Computed values

| Compound | Case | Method | Remark | Result |
|---|---|---|---|---|
| SiMe3F adsorbed on bare Cu(111) | coverage 1.14 per nm², intact | r²SCAN+rVV10 | - | adsorbate charge state from Bader charge analysis (net charge, electron gain negative) -0.06 e; work function shift upon adsorption -0.94 eV |
| atomic O adsorbed on fluorinated bixbyite Y2O3(111), with 9.3 F per nm² | coverage 0.52 per nm² | r²SCAN+rVV10 | one of several forms of this termination | adsorbate charge state from Bader charge analysis (net charge, electron gain negative) -0.64 e; vacuum level shift upon adsorption 0.13 eV; absolute value of the Hirshfeld magnetic moment on the adsorbate 0.00 μ_B |